Compound; System; Theory; Remark; Result
AlN(10-10) with every surface Al capped by one NH₂ and every surface N by one H; "reaction N-AlMe(OiPr)* + NH2 → N-Al(OiPr)(CH2)* + NH3 (hydrogen abstraction by a radical; following N-H* + AlMe2(OiPr) → N-AlMe(OiPr)* + CH4; the grafted Al is bonded to one N and one NH2 of the surface), slab area 0.93 nm² per cell"; HSE06-D3(BJ)//r2SCAN+rVV10; not checked against measurements; "E(separated products) − E(separated reactants) -0.46 eV; relative energy of the adsorbed product state before desorption (separated reactants = 0) -0.71 eV; gaseous product desorption energy 0.24 eV"
formation of cyclo[C(CHC)CCCHCH]* and H* from cyclo[C(CHC)CCHCHCH]* on the Ru(0001) facet; -; rev-vdW-DF2; not checked against measurements; reaction energy at infinite separation of the adsorbed species 0.03 eV
the reaction Mo(acac)* + O* → Mo* + CH3C(O)2CHC(CH3)O* on Mo(110); acac: acetylacetonate; optB88-vdW//rev-vdW-DF2; this method puts whole depositions too far uphill; reaction energy at infinite separation of the adsorbed species 1.17 eV
H elimination from cyclo[CH₂CH₂CH₂CH₂CH₂]* to give cyclo[CH₂CH₂CH₂CH₂CH]* + H* on the Si-terminated (011) face of IrSi (b < a < c); -; RPBE//rev-vdW-DF2; not checked against measurements; reaction energy at infinite separation of the adsorbed species -0.17 eV